Computed values

α-HgI2 (P42/nmc) | r²SCAN+rVV10 | rms displacement along one axis at 0 K (Hg) 0.050 Å | rms displacement along one axis at 0 K (I) 0.053 Å
Sr2ZnPtO6 (R-3) | r2SCAN meta-GGA | rms displacement along one axis at 0 K (Sr) 0.043 Å | rms displacement along one axis at 0 K (Zn) 0.041 Å | rms displacement along one axis at 0 K (Pt) 0.027 Å | rms displacement along one axis at 0 K (O) 0.064 Å